crystal, system, method, remark, surface-normal component of the infrared intensity per cell [km/mol]
"hydroxylated α-cristobalite SiO2(101) (single silanols, 4.9 OH/nm²)", "band of the Si-O stretch of OH bonded to Si (mixed with the motion of the slab's own bonds; the higher in wavenumber of 2 such; one mode per cell) at the reacting site after the step O-Ru(C5H5)* + H2O → O-Ru(OH)* + CpH (earlier: RuCp2 binds at O-H and loses Cp as CpH), cell covering 1.6 square nanometres", PBEsol, not checked against measurements; the product may have lower forms, 50